With r2SCAN+rVV10, we obtain for Mg3ZnSe4 [P-43m] a ρ of 3.76 g/cm³, a formation energy with respect to competing phases of 27 meV atom⁻¹ and a cohesive energy per atom of 3.52 eV atom⁻¹.

Calculations on Na2BaSi2O6 [P21] with r2SCAN yield a ρ of 3.60 g/cm³, a formation energy with respect to competing phases of 8 meV atom⁻¹ and a cohesive energy per atom of 5.64 eV atom⁻¹.

With r2SCAN, we obtain for MnGa2 [P4/mmm] a ρ of 6.59 g/cm³, a formation energy with respect to competing phases of 20 meV atom⁻¹, a cohesive energy per atom of 3.13 eV atom⁻¹ and a DOS at EF of 0.50 per eV per atom.

Calculations on TiNb2C2 [C2/c] with PBEsol yield a ρ of 6.80 g/cm³, a formation energy with respect to competing phases of 37 meV atom⁻¹ and a DOS at EF of 0.68 per eV per atom.

With r2SCANh, we obtain for Mg15ZnS16 [Im-3m] a ρ of 2.80 g/cm³ and a formation energy with respect to competing phases of 23 meV atom⁻¹.

Calculations on Mn5Si3O12 [C2/c] with r2SCAN yield a ρ of 4.43 g/cm³, a formation energy with respect to competing phases of 49 meV atom⁻¹ and a cohesive energy per atom of 5.65 eV atom⁻¹.

With r2SCAN+rVV10, we obtain for Cs8Au8RuI15Br8 [P1] a ρ of 5.74 g/cm³, a formation energy with respect to competing phases of 89 meV atom⁻¹, a cohesive energy per atom of 2.74 eV atom⁻¹ and a DOS at EF of 0.13 per eV per atom.

With r2SCAN+rVV10, we obtain for Ba4Bi2O [I4/mmm] a ρ of 6.33 g/cm³ and a cohesive energy per atom of 4.13 eV atom⁻¹.